First-principles data

1. the reaction AlHI* → AlI* + H* on Al-terminated Ni2Al3(10-11): RPBE//rev-vdW-DF2 (remark: this method puts whole depositions too far uphill) reaction energy (each species adsorbed separately) -0.30 eV
2. H loss from Si3H8* to give SiH3SiHSiH3* and H* on the Si-terminated (112) facet of tetragonal-phase WSi2 already carrying 12.9 O adatoms per nm², in-plane cell area 1.24 nm²: optB88-vdW//rev-vdW-DF2 (remark: not checked against measurements; the surface itself rearranges; it may split as it lands; may include a further rebuilding of the surface) reaction energy (each species adsorbed separately) -0.20 eV
3. cyclo[C(CH2CH2)CHCHCHCH]_ad + O_ad → cyclo[C(CH2CH)CHCHCHCH]_ad + OH_ad on the (100) surface of Ir: RPBE//rev-vdW-DF2 (remark: not checked against measurements) reaction energy (each species adsorbed separately) -0.49 eV
4. the reaction AlCl3I* → AlCl3* + I* on Al/Cu-terminated η2-CuAl(001) (axes b < c < a): RPBE//rev-vdW-DF2 (remark: this method puts whole depositions too far uphill) reaction energy (each species adsorbed separately) -0.58 eV
5. amorphous Si28B24N54C8H10 cell representing SiBCN with 8 at.% H, reaction B-C + CH3OH → B-OCH3 + H-C of one molecule with one B-C bond, one bond picked for low TS energy, r = 1.65 Å, attacked B coordination: 2 N + 1 C, leaving C coordination: 3 B + 1 Si (103°, 113°, 117° to the bond): rev-vdW-DF2 on r²SCAN+rVV10 geometries (remark: the same calculation in r2SCAN+rVV10 missed its lab check on reaction energies; the glass is a bond-switching model; this glass's gap and easiest reactions may be those of defects) reaction energy (from the free gas and the empty glass, negative if favourable) -0.97 eV
6. elementary step SiH3SiHSiH2* → SiH3SiH* + SiH2* on CoSi2(110) with mixed Co/Si termination: rev-vdW-DF2 (remark: not checked against measurements) reaction energy (each species adsorbed separately) -0.67 eV
7. Ta(CH3O)(NH2)* → Ta(NH2)* + CH3O* on the N-terminated ε-TaN(10-11) surface: r²SCAN+rVV10//rev-vdW-DF2 (remark: this method puts whole depositions too far uphill) reaction energy (each species adsorbed separately) 0.17 eV
8. elementary step Ru(CH3)F4* → RuF4* + CH3* on RuAl(110) with mixed Al/Ru termination: rev-vdW-DF2 (remark: this method puts whole depositions too far uphill) reaction energy (each species adsorbed separately) -0.46 eV
9. reaction of adsorbed H2O with adsorbed O to form 2 adsorbed OH on the Si/Ti-terminated (0001) surface of Ti5Si3: r²SCAN+rVV10//rev-vdW-DF2 (remark: not checked against measurements; run without spin, with rev-vdW-DF2's change with spin added; the program warned about an electronic state; an adsorbed atom has sunk below the surface) reaction energy (each species adsorbed separately) -0.41 eV
10. surface step HI_ads → H_ads + I_ads on D0_23-ZrAl3(110) (Al-terminated): RPBE//rev-vdW-DF2 (remark: not checked against measurements) reaction energy (each species adsorbed separately) -1.81 eV
11. amorphous Al3O3N, reaction Al-N + HCl → Al-Cl + H-N of one molecule with one Al-N bond, at one 1.97 Å bond picked for a low transition state and for a low product, with the attacked Al bonded to 2 O and 2 N, and the leaving N to 4 Al at angles of 106°, 113° and 117° to the bond: rev-vdW-DF2 on r²SCAN+rVV10 geometries (remark: the same calculation in r2SCAN+rVV10 missed its lab check on reaction energies; a learned potential made the glass; other bonds change too; the search is unsure in glasses with a metal; the molecule falls apart with no barrier; includes a lasting rearrangement of the glass) reaction energy (from the free gas and the empty glass, negative if favourable) 0.09 eV
12. hydroxylated β-Ga2O3(010) with a terminal-OH coverage of 5.8 per nm² and a bridging-OH coverage of 5.8 per nm², reaction O-H* + In(acac)3 → O-In(acac)2* + Hacac (first ligand exchange), A = 1.37 nm² per surface cell: RPBE//r²SCAN+rVV10 (remark: not checked against measurements) reaction energy (from the separated reactants to the separated products) 0.89 eV, reaction energy (from the separated reactants to the separated products, at the best site found) 0.73 eV, reaction energy (from the separated reactants to the adsorbed products, before desorption) 1.78 eV, desorption energy of the gaseous product -0.89 eV
13. oxygen-assisted abstraction N2H4* + O* → NH2NH* + OH* on Ru(0001) precovered with 5.9 O per nm², in-plane cell area 1.02 nm²: rev-vdW-DF2 (remark: not checked against measurements) reaction energy (each species adsorbed separately) -0.10 eV
14. bare GaN(10-10), reaction ZnEt2 → ZnEt* + Et* (dissociative adsorption), in-plane supercell area of 0.99 nm²: RPBE//r²SCAN+rVV10 (remark: not checked against measurements) reaction energy (from the separated reactants to the product) -1.38 eV, reaction energy (from the separated reactants to the product, at the best site found) -1.25 eV
15. SiH3CH3_ad → CH3_ad + SiH3_ad on Cl-precovered TaSi2(10-12) (Si-term., 9.2 Cl_ad/nm²), in-plane cell area 1.53 nm²: RPBE//rev-vdW-DF2 (remark: not checked against measurements; the surface itself rearranges; the layer rearranges into a higher form than its reference, and a lower one may exist; the layer has a lower arrangement that the search missed; may include a further rebuilding of the surface; the layer is metastable) reaction energy (each species adsorbed separately) 2.82 eV
16. clean Rh(111), reaction NMe2* → NMe* + CH3* (ligand's decomposition on a metal; following HNMe2 → NMe2* + H), A = 0.99 nm² per surface cell: rev-vdW-DF2//r²SCAN+rVV10 (remark: not checked against measurements; its electronic state is in doubt; r2SCAN+rVV10's magnetism here may be an artefact) reaction energy -0.12 eV, reaction energy (to the product, at the best site found) -0.35 eV
17. noncrystalline SiO2 surface with 4.1 OH per 100 Å², etch step (*O)3SiF + HCl(g) + NH3(g) → (*O)2SiClF + *OH + NH3(g) (HCl breaking the Si-O back bond, with NH3 as the proton's relay), fourfold-coordinated Si, initially 1.58 Å from F and 1.60/1.61/1.63 Å from its O neighbors, 1.63 Å bond dissociates, 1.45 nm² simulation cell: HSE06-D3(BJ)//r²SCAN+rVV10 (remark: not checked against measurements; one patch of a glass that a learned potential made; one site of one small amorphous model; the reference surface relaxed to a lower form; the surface is metastable, as it has a lower form) reaction energy (from the separated reactants to the separated products) -0.73 eV, reaction energy (from the separated reactants to the separated products, at the best site found) -0.79 eV, reaction energy (from the separated reactants to the adsorbed products, before desorption) -1.69 eV, desorption energy of the gaseous product 0.96 eV
18. HCHO* → CH2* + O* on θ-CuAl2(101) (Al/Cu-terminated): r²SCAN+rVV10//rev-vdW-DF2 (remark: not checked against measurements) reaction energy (each species adsorbed separately) -1.46 eV
19. the reaction Hf(CH3O)(MeCp)2(CH3)* → Hf(CH3O)(MeCp)2(CH2)* + H* on Si-terminated HfSi(210) (axes b < c < a): r²SCAN+rVV10//rev-vdW-DF2 (remark: this method puts whole depositions too far uphill) reaction energy (each species adsorbed separately) -0.36 eV
20. on Pt(111), the step SiH3OC(CH3)(CHC(CH3)(O))(a) → acac(a) + SiH3(a), acac: acetylacetonate: r²SCAN+rVV10//rev-vdW-DF2 (remark: not checked against measurements; a lower, chelated state may have been missed) reaction energy (each species adsorbed separately) -0.50 eV
21. HfF4 (100) surface, ligand transfer F* + SiCl4 → Cl* + SiFCl3, which hands Cl to a top Hf atom (originally bonded to 6 F; already with 2 Cl in place of as many F), surface area of 1.52 nm² per cell: r²SCAN+rVV10 (remark: not checked against measurements; other bonds change too) reaction energy (from the separated reactants to the separated products) 0.27 eV, reaction energy (from the separated reactants to the adsorbed products, before desorption) -0.55 eV, desorption energy of the gaseous product 0.82 eV
22. the reaction SiH3CH3* → CH3* + SiH3* on Si-terminated Mo5Si3(110): RPBE//rev-vdW-DF2 (remark: not checked against measurements) reaction energy (each species adsorbed separately) -0.05 eV
23. amorphous hydrogenated silicon-rich nitride (SiN:H) with 13 atomic percent hydrogen (simulation cell Si52N56H16), reaction Si-H + H2 → Si-H + H2 of one molecule with one Si-H bond, search over bonds of this kind, lowest result: r²SCAN+rVV10 (remark: this method missed its lab check on reaction energies; the glass is a bond-switching model; an exchange, so it measures only a rearrangement of the glass) reaction energy (from the free gas and the empty glass, with the by-product removed to the gas, negative if favourable) 0.00 eV
24. hydrogenated amorphous silicon-carbon alloy (a-SiC:H) with 42 at.% H (model composition Si40C44H60), reaction Si-C + CH3OH → Si-OCH3 + H-C of one molecule with one Si-C bond, site: one bond selected for low TS energy, length: 1.88 Å, attacked Si neighbours: 4 C, leaving C neighbours: 4 Si, angles to the bond at C: 85°, 119°, 137°: r²SCAN on r²SCAN+rVV10 geometries (remark: the same calculation in r2SCAN+rVV10 missed its lab check on reaction energies; the glass is a bond-switching model; other bonds change too; the attacked bond doesn't fully break) reaction energy (from the free gas and the empty glass, negative if favourable) 1.34 eV
25. reaction Zr(cyclo[CCHCHCHCH])(Cp)* → Zr(Cp)* + cyclo[CCHCHCHCH]* on Si-terminated ZrSi2(021) (axes c < a < b): rev-vdW-DF2 (remark: this method puts whole depositions too far uphill) reaction energy (each species adsorbed separately) 0.41 eV
26. clean Ti(0001), reaction WCl5 → WCl4* + Cl* (dissociative adsorption), A = 1.19 nm² per surface cell: r²SCAN+rVV10 (remark: not checked against measurements; r2SCAN+rVV10's magnetism here may be an artefact) reaction energy (from the separated reactants to the product) -8.40 eV, reaction energy (from the separated reactants to the product, at the best site found) -9.74 eV
27. process Hf(NH)Cl2(a) → Hf(HCl)NCl(a) at the Hf/N-terminated HfN(100) surface: RPBE//rev-vdW-DF2 (remark: this method puts whole depositions too far uphill) reaction energy (each species adsorbed separately) 2.67 eV
28. surface-fluorinated bixbyite In2O3(111) (F coverage: 3.4 atoms/nm²), ligand transfer F* + SiCl3(CH3) → Cl* + SiFCl2(CH3), which hands Cl to a top In atom (originally bonded to 3 O and 3 F), surface area of 1.78 nm² per cell: ωB97M-V//r²SCAN+rVV10 (remark: not checked against measurements) reaction energy (from the separated reactants to the separated products) -0.93 eV, reaction energy (from the separated reactants to the adsorbed products, before desorption) -1.60 eV, desorption energy of the gaseous product 0.67 eV
29. Ge(100)-(2×1), with one Br on each dimer atom, etch step (*Ge)GeBr3 + HBr(g) → *GeH + GeBr4(g) (HBr breaking the last Ge-Ge back bond; once the site has reacted with 2 HBr), 1.28 nm² cell: RPBE//r²SCAN+rVV10 (remark: not checked against measurements; includes the strain of a crowded layer; may include the relief of strain in an etched pit) reaction energy (from the separated reactants to the separated products) -2.61 eV, reaction energy (from the separated reactants to the adsorbed products, before desorption) -2.30 eV, desorption energy of the gaseous product -0.31 eV
30. Mo(NH3)(CO)5* dissociation to Mo(NH2)(CO)5* and H* on the Mo/N termination of β-Mo2N(001): RPBE//rev-vdW-DF2 (remark: this method puts whole depositions too far uphill) reaction energy (each species adsorbed separately) 0.17 eV
31. CHNH* → CH* + NH* over NiAl(110) terminated by Al and Ni, Al(CH3) precoverage 5.3 nm⁻², in-plane cell area 0.94 nm²: r²SCAN+rVV10//rev-vdW-DF2 (remark: not checked against measurements; an adsorbed state may be short-lived) reaction energy (each species adsorbed separately) -0.03 eV
32. reaction SiH2I2* → SiHI2* + H* on Ru/Si-terminated CsCl-type RuSi(110) with 2.1 trimethylenemethane (tmm) per nm² preadsorbed, 0.97 nm² cell, tmm: trimethylenemethane: rev-vdW-DF2 (remark: not checked against measurements; the surface itself rearranges; the layer rearranges into a higher form than its reference, and a lower one may exist; it may split as it lands) reaction energy (each species adsorbed separately) -1.01 eV